{"formula": "BaLu2S4", "sg": "Pnma", "lab value": "density 5.99 g/cm³ (CaFe2O4 type, X-ray density)", "xc": "r2SCAN meta-GGA", "calculated density [g cm⁻³]": 5.93, "energy above the convex hull of competing phases [meV/atom]": -76, "cohesive energy (E_coh) [eV per atom]": 5.65}
{"formula": "CsKIn2Sb8", "sg": "C2", "xc": "r2SCAN+rVV10", "calculated density [g cm⁻³]": 5.00, "energy above the convex hull of competing phases [meV/atom]": 39, "cohesive energy (E_coh) [eV per atom]": 2.71}
{"formula": "Mg2Hf2OHF13", "sg": "P1", "xc": "r2SCAN+rVV10", "calculated density [g cm⁻³]": 4.41, "energy above the convex hull of competing phases [meV/atom]": 158, "cohesive energy (E_coh) [eV per atom]": 5.19}
{"formula": "Li4Mg4Pt3AuIn4", "sg": "P-43m", "xc": "DFT (PBEsol)", "calculated density [g cm⁻³]": 8.44, "DOS at the Fermi level [per eV per atom]": 0.31}
{"formula": "LiMnO4", "sg": "Cmcm", "xc": "r2SCAN meta-GGA", "calculated density [g cm⁻³]": 2.93, "energy above the convex hull of competing phases [meV/atom]": 146, "cohesive energy (E_coh) [eV per atom]": 4.20}
{"formula": "Mg4Sc2Zr3N9", "sg": "Immm", "xc": "r2SCAN meta-GGA", "calculated density [g cm⁻³]": 4.79, "energy above the convex hull of competing phases [meV/atom]": 61, "cohesive energy (E_coh) [eV per atom]": 5.75, "DOS at the Fermi level [per eV per atom]": 0.23}
{"formula": "ScZr2B4N", "sg": "R3m", "xc": "r2SCAN meta-GGA", "calculated density [g cm⁻³]": 5.58, "energy above the convex hull of competing phases [meV/atom]": 67, "DOS at the Fermi level [per eV per atom]": 0.10}
{"formula": "InAlP2", "sg": "P-4m2", "xc": "r2SCAN+rVV10", "calculated density [g cm⁻³]": 3.71, "energy above the convex hull of competing phases [meV/atom]": 16, "cohesive energy (E_coh) [eV per atom]": 3.90}